Simulation summary

- Al1 As1 S4 (space group I-4): DFT (r2SCAN) (remark: without LO-TO splitting) ω_max(Γ) 455 1/cm
- SrCO3 (space group R3m), +2% uniaxial strain along [1-100], other dimensions held: BEEF-vdW minimum optical phonon frequency ω_min at the Γ point (imaginary modes negative) 36.04 1/cm
- Ga1 In1 Ti4 (space group C2/m): DFT-PBEsol unit-cell parameter a 9.751 Å, lattice parameter b 3.012 Å, unit-cell parameter c 7.401 Å, ρ_calc 6.204 g/cm3, average nearest-neighbour interatomic distance 2.774 Å, angle between the a and c axes of the conventional cell 112.2 deg
- Cu1 W5 (space group P4/mmm): HSE12s theoretical VBM–CBM gap 0.0 eV
- H6 Li2 Mg1 Zn1 (space group R3): hybrid DFT (HSE06) bulk modulus 45 GPa
- Bi1 Cs1 Na2 (space group Pmmn), under uniaxial strain of -0.5% in the [010] direction: MACE-MPA-0 (machine-learned potential) V/N 41 Å3/atom
- ZrNiGe (space group P63mc): PET-OMat-S (machine-learned potential) bulk modulus 140 GPa
- Al2 In1 N3 (space group I-4m2), under uniaxial strain of -3% in the [110] direction: DFT-PBEsol minimum optical phonon frequency ω_min at the Γ point (imaginary modes negative) 152.5 1/cm, average κL at 300 K 91.57 W/mK, phonon thermal conductivity κph in the plane normal to c at 300 K 113.2 W/mK, mean κ_lat of the monoisotopic crystal at T = 300 K 92.17 W/mK
- S1 Ti1 (space group Cmcm): BEEF-vdW mean density of states in a window of roughly ±0.4 eV centred on EF 0.648 states/eV per atom
- Pb1 Si1 Sn2 (space group C2/m): hybrid DFT (HSE06) mean density of states in a window of roughly ±0.4 eV centred on EF 0.131 states/eV per atom
- Li4 Ni1 Zn3 (space group P4/mmm), same cell size and shape as Mg4NiZn3: BEEF-vdW mean density of states in a window of roughly ±0.2 eV centred on EF 0.474 states/eV per atom
- In1 Li1 Rh2 (space group Fm-3m): DFT-PBEsol minimum optical phonon frequency ω_min at the Γ point (imaginary modes negative) 138.6 1/cm
- O1 S3 Zn4 (space group P-43m): DFT (r2SCAN) V/N 17 Å3/atom
- Cu1 Rh1 Ti1 (space group C2/c): hybrid DFT (HSE06) theoretical VBM–CBM gap 0.0 eV
- Mg1 Na2 Pb1 Se4 (space group I-4), external pressure of 1 GPa: BEEF-vdW minimum optical phonon frequency ω_min at the Γ point (imaginary modes negative) 53.83 1/cm
- S2 Se2 Sn3 Te2 (space group P3m1), same cell size and shape as Pt3S2Se2Te2: rVV10 (remark: without LO-TO splitting) ω_max(Γ) 271 1/cm